MnBi2Te4 (space group R-3m), sheet, 1 layer / PBE+D3(BJ) / average nearest-neighbour interatomic distance: 2.967 angstrom / thickness d from the bottommost to the topmost atom: 10.85 angstrom / cell parameter a: 4.260 angstrom